First-principles data

* AlMg2CaSrLiN4 in P2/m: r2SCAN volume 12.9 Å^3/atom
* LiCu2Cd4Ga3S10 in C2: r2SCAN volume 21.4 Å^3/atom